Calculated properties

Within r2SCAN meta-GGA, an O atom (bonded to 2 Ga and 2 Zn at 1.87 to 2.27 Å) in underdense amorphous InGaZnO₄ of density 5.24 g/cm³ (quenched, defect-free, sample ID 6) (remark: such values missed their lab check; a learned potential made the glass) is found to have a quadrupole coupling C_Q of ¹⁷O of 4.58 MHz and a field-gradient asymmetry η of 0.82.